DFT results

With r2SCAN+rVV10, we obtain for Si-doped, O-deficient polar orthorhombic Pca2_1 HfO$_{2}$ with Si on 6.25% of cation sites and uncompensated vacancies on 3.12% of O sites (cell relaxed to zero stress, single Hf$_{30}$Si$_{2}$O$_{62}$ SQS, all units switched together via the tetragonal structure) (remark: this method missed its lab check; the tetragonal structure is distorted; real films switch at far lower fields) an E$_{c}$ (intrinsic, max. path slope, forward) of 15.5 MV/cm and an intrinsic coercive field from the maximum slope of the switching path, backward of 10.3 MV/cm.
Calculations on sodium interstitial at an intrinsic-type stacking fault with (111) fault plane in cubic BN (F-43m) (net charge +1 e) with r2SCAN (remark: not checked against measurements) yield a minimum segregation energy over sites in the planar fault, for the side of the polar fault on which the defect has the lower energy, negative if bound to the fault of -1.995 eV.
Calculations on Hf adsorbed on free-standing monolayer 1T-PtSe$_{2}$ with HSE06 (remark: the same atoms are lower as another defect; such sites, shapes and spins missed their lab check) yield a d(Hf–Se) to the nearest neighbour at q = 0 of 2.44 Å, a Bader charge of the Hf atom in charge state 0 of 1.98 e, a M$_{tot}$ (spin only, q = -1) of 1 μB, a d(Hf–Se) to the nearest neighbour at q = -1 of 2.45 Å and a Bader charge of the Hf atom in charge state -1 of 1.98 e.
With RPBE, we obtain for fcc Au with a Σ19 (331)[1-10] symmetric tilt grain boundary (remark: the same calculation in r2SCAN missed its lab check) a grain boundary energy of 0.261 J/m^2.
Calculations on the gas-phase reaction TiCl4(NH3) → TiCl4 + NH3 with PBE0-D3(BJ) yield a r(Ti-N), leaving ligand, reactant geometry of 2.273 Å, an overall Wiberg-Mayer bond order between the leaving ligand and the rest of the complex of 0.33, a relaxed stretching force constant of the bond being broken of 83 N/m, a q$_{Bader}$(LG), reactant (LG = leaving group) of 0.10 e and an unrelaxed electronic dissociation energy of 114 kJ mol⁻¹.
Calculations on an O atom (bonded to 3 In at 2.03 to 2.12 Å) in amorphous In-Ga-Zn oxide (In:Ga:Zn = 4:1:1) (defect-free, quenched sample 4) with LAK on r2SCAN geometries (remark: such values missed their lab check; a learned potential made the glass) yield a C_Q (e²qQ/h) of ¹⁷O of 3.84 MHz.
With rev-vdW-DF2 on r2SCAN+rVV10 geometries, we obtain for the reaction Si-CH3 + H2O → Si-OH + CH4 of one molecule with one Si-CH3 bond in porous organosilicate glass (SiCOH) with a CH3:Si ratio of 2:3 (Si$_{27}$C$_{18}$O$_{45}$H$_{54}$ model) (at the bond with the lowest-energy activated complex found) (remark: barely checked against measurements; the glass is a bond-switching model; probably about 0.2 eV too low, to judge by coupled cluster on molecules) a barrier height from the molecule's lowest-energy configuration adjacent to the bond of 1.83 eV.
Calculations on P2 adsorbed on the Si-terminated C54 TiSi$_{2}$(111) surface with rev-vdW-DF2 (remark: some starts fell apart, so it may be short-lived) yield a shortest adsorbate-to-substrate P–Si bond distance of 2.32 Å, a shortest adsorbate-to-substrate P–Ti bond distance of 2.59 Å and a length of the P–P bond in the adsorbed state of 2.23 Å.
With HSE06-D3(BJ)//r2SCAN+rVV10, we obtain for the etch step (*O)3ZrF + H2O(g) → (*O)2ZrF(OH)···*OH (H2O adding across the Zr-O back bond; Zr in place of the reacting Si atom) on α-cristobalite SiO$_{2}$(101) surface with 4.9 single silanols/nm² (in-plane cell area of 1.63 nm²) a calculated E$_{g}$ of the thin slab before reaction, surface states included of 7.64 eV, an energy of the highest occupied state of the initial slab, referenced to vacuum of -9.11 eV, a LUMO level of the slab before the etch step (E$_{vac}$ = 0) of -1.47 eV, a calculated thin-slab band gap including surface states at the transition state of 7.35 eV and a calculated band gap of the thin slab with adsorbed products, including surface states of 7.47 eV.
Calculations on monoclinic Ga$_{2}$O$_{3}$ (C2/m) (isostructural with β-Ga2O3, a > c > b, 104° between a and c, shear plane (100), shear direction [010], remaining stresses relaxed) with r2SCAN (remark: not checked against measurements; approximate; only a few wavevectors were tested) yield an ideal strength (true stress, limited by elastic instability) of 14.1 GPa and a shear strain (engineering) at the first loss of stability of 14.9 %.
With RPBE//rev-vdW-DF2, we obtain for the reaction Sc(CH3NC(CH3)NCH2)(Me-amd)* → Sc(Me-amd)* + CH3NC(CH3)NCH2* on Al/Sc-terminated Al3Sc(111) (Me-amd: N,N'-dimethylacetamidinate) (remark: this method puts whole depositions too far uphill) a ΔE$_{rxn}$ (species adsorbed separately) of 0.59 eV.
With rev-vdW-DF2, we obtain for RuO(C$_{2}$H$_{5}$)F$_{3}$* → RuO(C$_{2}$H$_{4}$)F$_{3}$* + H* on Ru(0001) a stretched C-H bond length in the TS geometry (bond breaking) of 1.61 Å, a transition-state imaginary-mode wavenumber with immobile slab atoms, sign dropped of 909 cm⁻¹, a net Bader charge of the adsorbate at the transition state of -1.67 e and a ZPE correction to the forward barrier of -0.16 eV.
With rev-vdW-DF2, we obtain for AlCpCl2 adsorbed on Al-terminated θ-CuAl2(001) (remark: this method missed its lab check on binding energies) a free energy of adsorption with harmonic vibrational contributions at 200 °C and 10 Pa of -0.48 eV, a free energy of adsorption with harmonic vibrational contributions at 300 °C and 10 Pa of -0.23 eV and a free energy of adsorption with harmonic vibrational contributions at 400 °C and 10 Pa of 0.03 eV.
With transition-state theory on optB88-vdW//r2SCAN+rVV10, we obtain for the reaction [C4H10O3P]* + Mo(CO)6 → [C4H10O3P]Mo(CO)5* + CO at a full inhibitor layer of butylphosphonic acid (bound by BuPO3H2 → PC4H10O3* + ½ H2; 5.9 per nm²) on pristine Mo(110) (10 Pa gas pressure, 1.54 nm² cell) (remark: not checked against measurements; from a constrained structure, not a true saddle; its electronic state is in doubt; the final products' energy is unknown; with estimated vibrations) a log10 of the net turnover frequency in s⁻¹ at 150 °C, neglecting competing reactions of -69.9, a log10 of the net turnover frequency in s⁻¹ at 250 °C, neglecting competing reactions of -57.3 and a log10 of the net turnover frequency in s⁻¹ at 350 °C, neglecting competing reactions of -48.6.
Calculations on gaseous FeCl2(CO)3⁺ (sextet, cation of: tricarbonyldichloroiron) with ωB97M-V//ωB97X-D3(BJ) (remark: a ground state's spin is unsure) yield an E$_{elec}$(S = 3/2) − E$_{elec}$(S = 5/2) of 0.08 eV.
Calculations on the O atom (of those within 4 Å) whose 1s level changes most at an O vacancy (charge 0) in amorphous InGaZnO_x (In/Ga/Zn molar ratio 1/3/2) with LAK on r2SCAN geometries (remark: such values missed their lab check; a learned potential made the glass) yield an absolute value of C_Q(¹⁷O), averaged over the 3 sites with 1 In + 2 Ga coordination of 5.54 MHz and a size of the quadrupole coupling C_Q of ¹⁷O (mean over the 3 sites where it's bonded to 1 In, 2 Ga and 1 Zn) of 2.38 MHz.
Calculations on Co migration by the vacancy mechanism in RuAl (Pm-3m) (on Ru's site, paired with a vacancy of Ru, rich limits set by the pure elements or spontaneous vacancies, ignoring other compounds) with optB86b-vdW on r2SCAN geometries (remark: the same calculation in r2SCAN missed its lab check; an upper bound; diffusion in real samples may be far faster) yield an activation energy for diffusion including vacancy formation in the ruthenium-rich limit of 3.85 eV and an activation energy for diffusion including vacancy formation in the aluminum-rich limit of 2.59 eV.
Calculations on Al–N bond cleavage in Al(OH)$_{2}$(H$_{2}$O)-NHAl(OH)$_{2}$(H$_{2}$O) (a cluster model of AlN) by HF together with H$_{3}$O⁺ in aqueous solution (reactants plus 3 explicit H2O, preformed etchant complex conc. 1 M, incoming group attaches to the metal first) with r2SCAN-D4/SMD//B3LYP-D4 (remark: this method missed its lab check; the change with temperature is unreliable; the metal has fewer neighbors than in many solids, so may react far more easily than its film; the metal may hold too few waters; ωB97M-V's barriers on metals are below measured ones; forms with a further bridge, which can be much lower, were left out) yield a base-10 logarithm of the per-bond Eyring rate in s⁻¹ at 80 °C and a pre-associated etchant concentration of 1 mol L⁻¹ of 2.1.
Calculations on iPrOH adsorbed on bare β-Mo2N(001) (coverage 0.69 per nm², intact) with r2SCAN+rVV10 (remark: the surface is metastable, as it has a lower form) yield a shortest O(adsorbate)-Mo(surface) bond length of 2.26 Å, a largest change in C-O bond length on adsorption of 0.031 Å and a largest change in C-C bond length on adsorption of -0.010 Å.
Calculations on wurtzite AlN with Ca on 16.7% of the cation sites and Hf on 16.7% of the cation sites ((0001) film at -3% biaxial strain, one quasi-random Al32Ca8Hf8N48 cell) with r2SCAN+rVV10 (remark: not checked against measurements) yield a unit-cell edge length a of 3.199 Å and a c lattice parameter of 5.292 Å.
With rev-vdW-DF2 with spin-orbit coupling, we obtain for 1L-SnSe$_{2}$ on polar 1L-In$_{2}$S$_{3}$ (α-In$_{2}$Se$_{3}$ type) (1×1 stacked on 1×1, lattice mismatch accommodated by straining the polar layer, polarized away from SnSe$_{2}$ with its sixfold-coordinated side in contact) (remark: not checked against measurements) a valence band edge E$_{v}$ at the zone centre relative to the vacuum above the top surface of -6.101 eV, a layer 1 contribution to the VBM (layers counted from the bottom) of 0.00 %, a layer 2 contribution to the VBM (layers counted from the bottom) of 100 %, a zone-center conduction-band minimum (CBM) measured from the upper-surface vacuum level of -5.845 eV, a fraction of the CBM state localized on layer 1 from the bottom of 91 % and a fraction of the CBM state localized on layer 2 from the bottom of 9 %.
Calculations on an unsupported (001) thin film of brookite-phase TiO$_{2}$ with 6 cation layers (orientation given for a 9.2 × 5.4 × 5.1 Å bulk cell, each surface carrying 5 adsorbed HF per 50 Å²) with LDA on r2SCAN+rVV10 geometries (remark: not checked against measurements; some molecules are loosely bound and turn easily; sensitive to the arrangement of H) yield an absolute difference in E$_{vac}$ between the top and bottom surfaces of 0.00 eV.
Calculations on randomly distributed substitutional Nb on Si sites in hexagonal NbSi$_{2}$ (P6$_{2}$22) (defect-to-lattice-site ratio 3.2:100, corresponding to 5% of the silicon positions) with r2SCAN on PBEsol geometries yield an approx. Nb share of PDOS(E$_{F}$) of 86 % and an approx. Si share of PDOS(E$_{F}$) of 14 %.
Calculations on gaseous SnMe3(OH) with PBE0-D3(BJ) yield a molecular dipole moment of 2.14 D, a highest occupied molecular orbital (HOMO) energy of -7.49 eV, a calculated H-L gap of 6.99 eV, an E$_{ZPE}$ of 316.7 kJ mol⁻¹, a S⦵(298 K) of 418 J/(mol K) and a calculated harmonic wavenumber of the strongest IR absorption band of 782 cm⁻¹.